Calculated properties

WC+SOC run on beta-lead(II) fluoride (remark: doubtful) finished: hole mass (harmonic mean over directions) = 5.842 m_e
RPBE run on Ge2TeSe, two-dimensional structure finished: hole mass (harmonic mean over directions) = 0.197 m_e
PBE+D3(BJ) run on AlB7N6P2 (#8) finished: hole mass (harmonic mean over directions) = 0.417 m_e
r²SCAN+D4 run on MgZn4O5 (C2/m) (remark: doubtful) finished: hole mass (harmonic mean over directions) = 0.887 m_e
GGA-PBEsol run on sodium niobium oxide (NaNbO3) (#38), -3% uniaxial deformation along [010], cell otherwise fixed (remark: doubtful) finished: hole mass (harmonic mean over directions) = 1.582 m_e
GGA-PBE run on Ge2N2O (#36), +1% (001) biaxial strain, out-of-plane dimension fixed (remark: doubtful) finished: hole mass (harmonic mean over directions) = 1.596 m_e
r²SCAN run on SiGe (R3m), +0.5% biaxial strain in the (11-20) plane finished: hole mass (harmonic mean over directions) = 0.143 m_e
GGA-PBEsol run on SrCa2F6 (P-3m1) finished: hole mass (harmonic mean over directions) = 2.243 m_e, shear modulus (Hill average) = 37.63 GPa, Young's modulus (Hill average) = 97.74 GPa, elastic constant C11 = 126.4 GPa, elastic constant C12 = 55.61 GPa
GFN1-xTB (tight binding) run on GeSi2N4 (Pm), -1% uniaxial strain along [001] finished: hole mass (harmonic mean over directions) = 1.954 m_e, energy relative to the unstrained cell = 0.703 meV/atom, uniaxial stress, positive in tension = -1.894 GPa
DFT-LDA run on PbSnBr4 (#166) finished: hole mass (harmonic mean over directions) = 0.566 m_e, shear modulus (Hill average) = 9.00 GPa, Young's modulus (Hill average) = 23.97 GPa, elastic constant C11 = 36.22 GPa, elastic constant C12 = 18.17 GPa
GGA-PBE run on KAgIn2Te4 (#82) (remark: doubtful) finished: hole mass (harmonic mean over directions) = 0.318 m_e
DFT-LDA run on KScAg4O4 (#119), 10 GPa (remark: doubtful) finished: hole mass (harmonic mean over directions) = 1.532 m_e
revTPSS run on K2NiF4-type Sr2ZrO4, ε_biax = +2.4% in the (001) plane finished: hole mass (harmonic mean over directions) = 1.514 m_e, energy relative to the unstrained cell = 12.74 meV/atom, mean in-plane stress, positive in tension = 5.368 GPa
rev-vdW-DF2 run on Pb2BiTaO6 (#25) (remark: doubtful) finished: hole mass (harmonic mean over directions) = 1.366 m_e
mBJ run on Sr2HfPbO6 (#225), 3 GPa (remark: doubtful) finished: hole mass (harmonic mean over directions) = 0.700 m_e
RPBE run on Mg2HfSiO6 (#146) (remark: doubtful) finished: hole mass (harmonic mean over directions) = 3.051 m_e
MS2 run on In2AlGaN4 (#8) (remark: doubtful: the cell isn't fully relaxed) finished: hole mass (harmonic mean over directions) = 0.278 m_e
GGA-PBE run on magnesium orthogermanate (Mg2GeO4) (#164), +1.6% uniaxial strain parallel to [11-20] finished: hole mass (harmonic mean over directions) = 4.376 m_e, energy relative to the unstrained cell = 0.943 meV/atom, uniaxial stress, positive in tension = 1.840 GPa
DFT-LDA run on W2SSe3 (#156), -1.5% uniaxial strain parallel to [1-100] finished: hole mass (harmonic mean over directions) = 0.841 m_e, energy relative to the unstrained cell = 3.071 meV/atom, uniaxial stress, positive in tension = -3.368 GPa
rev-vdW-DF2 run on CsGeBrI2 (P4/mmm) finished: hole mass (harmonic mean over directions) = 0.049 m_e, shear modulus (Hill average) = 12.58 GPa, Young's modulus (Hill average) = 31.59 GPa, elastic constant C11 = 46.97 GPa, elastic constant C12 = 6.40 GPa
r²SCAN run on HfP2S6 (#43), +1% (001) biaxial strain, out-of-plane dimension fixed finished: hole mass (harmonic mean over directions) = 1.663 m_e, energy relative to the unstrained cell = 0.255 meV/atom, mean in-plane stress, positive in tension = 0.243 GPa
GGA-PBEsol run on SrC2N2Te2 (#15) (remark: doubtful) finished: hole mass (harmonic mean over directions) = 1.182 m_e
r²SCAN+SOC run on SnSi7C8 (#156), ε_biax = -2.4% in the (0001) plane finished: hole mass (harmonic mean over directions) = 0.695 m_e
GGA-PBEsol run on Sc2BiAlO6 (#187) finished: hole mass (harmonic mean over directions) = 0.904 m_e
r²SCAN run on Cs3LaBr6 (Fm-3m) (remark: doubtful) finished: hole mass (harmonic mean over directions) = 2.752 m_e
optB88-vdW run on Hf3ZrO8 (#38), +1.6% uniaxial strain parallel to [100] (remark: doubtful) finished: hole mass (harmonic mean over directions) = 1.228 m_e
revTPSS run on CdZnSe2 (Cm) finished: hole mass (harmonic mean over directions) = 0.260 m_e
GGA-PBE run on LaLuSe3 (P21/m) finished: hole mass (harmonic mean over directions) = 0.651 m_e
RPBE run on Al2PAs (#216) finished: hole mass (harmonic mean over directions) = 0.281 m_e, energy relative to the R3m order = -0.001 meV/atom
GGA-PBE run on YSc2InN4 (#119), ε_biax = +1% in the (001) plane (remark: doubtful) finished: hole mass (harmonic mean over directions) = 0.335 m_e
DFT-LDA run on W2Mo2S3Te5 (#6), +1.5% uniaxial deformation along [100], cell otherwise fixed finished: hole mass (harmonic mean over directions) = 1.808 m_e
GGA-PBEsol run on Sc2InN3 (#164), shear strain of +1.2% between the [0001] and [1-100] directions finished: hole mass (harmonic mean over directions) = 0.405 m_e